surface reaction HCOOH_ads → COOH_ads + H_ads on single-crystal Pt(111)
functional: RPBE//rev-vdW-DF2
remark: not checked against measurements
ΔrE for separately adsorbed species: -0.26 eV

cleavage of SiH2I2* into SiH2I* + I* on a CoSi2(111) slab terminated by Si and pre-covered by 3.6 CO per nm², 1.12 nm² cell
functional: r2SCAN+rVV10//rev-vdW-DF2
remark: not checked against measurements
ΔrE for separately adsorbed species: -1.01 eV

α-AlF3(01-12) at its fivefold-coordinated site, ligand transfer F* + HBr → Br* + HF, which hands Br to a top Al atom (originally bonded to 5 F), 1.92 nm² cell
functional: HSE06-D3(BJ)//r2SCAN+rVV10
remark: not checked against measurements; the ligand ends on another atom
reaction energy from the most strongly bound state found to the separated products: 1.45 eV

reaction AlH(CH3)2* → AlH(CH3)* + CH3* on Al-terminated RuAl(100) precovered with 1.9 dmbd per nm², 1.61 nm² cell, dmbd: 2,3-dimethylbutadiene
functional: rev-vdW-DF2
remark: this method puts whole depositions too far uphill; the program warned about an electronic state
ΔrE for separately adsorbed species: 0.02 eV

the reaction HCOOH* → HCO* + OH* on Ru(0001) precovered with 5.9 CO per nm², 1.02 nm² cell
functional: rev-vdW-DF2
remark: not checked against measurements; an adsorbed state may be short-lived
ΔrE for separately adsorbed species: -0.35 eV

splitting of surface-bound HCHO into surface-bound HCO and one hydrogen adatom on rhodium (111) precovered with methylcyclopentadienyl at an areal density of 1.9 nm⁻², 1.57 nm² cell
functional: r2SCAN+rVV10//rev-vdW-DF2
remark: not checked against measurements; the slab's lower magnetic state isn't used
ΔrE for separately adsorbed species: -0.64 eV

reaction Cu(hfac)(vtms)* → Cu(vtms)* + hfac* on Al/Cu-terminated θ-CuAl2(101), hfac: hexafluoroacetylacetonate, vtms: vinyltrimethylsilane, SiC5H12
functional: rev-vdW-DF2
remark: this method puts whole depositions too far uphill; the surface itself rearranges
ΔrE for separately adsorbed species: -0.94 eV

the reaction CHCHCHCHCCHCH* → CHCHCCHCHCHC* + H* on Ni/Si-terminated NiSi(010) (axes b < a < c)
functional: optB88-vdW//rev-vdW-DF2
remark: not checked against measurements; the surface itself rearranges
ΔrE for separately adsorbed species: -0.64 eV

reaction AlH(CH3)2* → AlH(CH3)* + CH3* on Al/Sc-terminated Al3Sc(111) precovered with 2.5 (MeCp) per nm², 2.03 nm² cell
functional: optB88-vdW//rev-vdW-DF2
remark: this method puts whole depositions too far uphill; the surface itself rearranges; the layer rearranges into a higher form than its reference, and a lower one may exist; may include a further rebuilding of the surface
ΔrE for separately adsorbed species: -0.15 eV

Zn2SiO4 (amorphous), reaction Si-O + CH3OH → Si-OCH3 + H-O of one molecule with one Si-O bond, at one 1.58 Å bond picked for a low transition state, with the attacked Si bonded to 4 O, and the leaving O to 1 Si and 1 Zn at an angle of 136° to the bond
functional: r2SCAN on r2SCAN+rVV10 geometries
remark: the same calculation in r2SCAN+rVV10 missed its lab check on reaction energies; a learned potential made the glass; other bonds change too; the search is unsure in glasses with a metal; the attacked bond doesn't fully break; counted from a lower form of the glass
reaction energy relative to the gas-phase molecule and the pristine glass (negative = exothermic): 0.38 eV

cyclo[CCCH2CH2CCHCH2CH2]_ad + O_ad → cyclo[CCCH2CH2CCCH2CH2]_ad + OH_ad on the (100) surface of Ir
functional: RPBE//rev-vdW-DF2
remark: not checked against measurements
ΔrE for separately adsorbed species: -0.52 eV

α-Al2O3(0001) slab with a fluorinated surface holding 15.3 F per nm², ligand transfer F* + SiCl4 → Cl* + SiFCl3, which hands Cl to a top Al atom (originally bonded to 3 O and 3 F; already with 2 Cl in place of as many F), 1.37 nm² cell
functional: rev-vdW-DF2//r2SCAN+rVV10
remark: not checked against measurements; a surface atom is also pulled from its site; the product has a lower form
reaction energy from the separated reactants to the separated products: 1.68 eV
desorption energy (E_des) of the gas-phase product: 0.56 eV

reaction MoH2Cp2* → MoH2(Cp)* + (Cp)* on Mo/Si-terminated tetragonal MoSi2(110)
functional: optB88-vdW//rev-vdW-DF2
remark: this method puts whole depositions too far uphill
ΔrE for separately adsorbed species: -0.13 eV

the reaction Al(CH3)(Cp)* → Al(CH3)* + (Cp)* on Al-terminated NiAl(100)
functional: RPBE//rev-vdW-DF2
remark: this method puts whole depositions too far uphill; an adsorbate's ring lies on the surface, and has nearly left its metal
ΔrE for separately adsorbed species: -1.32 eV

surface reaction Al(CH3)2Cl2* + Cu* → Al(CH3)Cl2* + Cu(CH3)* on η2-CuAl(001) (setting b < c < a) with a mixed Al/Cu surface termination
functional: r2SCAN+rVV10//rev-vdW-DF2
remark: this method puts whole depositions too far uphill
ΔrE for separately adsorbed species: -0.90 eV

the reaction Ta(CH3)(NH)Cl2* → Ta(NH)Cl2* + CH3* on N-terminated ε-TaN(10-11)
functional: rev-vdW-DF2
remark: this method puts whole depositions too far uphill
ΔrE for separately adsorbed species: -0.54 eV